With r2SCAN, we obtain for Si substituting for Ta at the (10-12) twin boundary in WC-type TaN (substituting on the most compressed Ta site, one solute atom per 0.69 nm²) (remark: not checked against measurements) a solute segregation energy, referenced to a substitutional site in bulk TaN (negative values favour segregation) of -0.06 eV.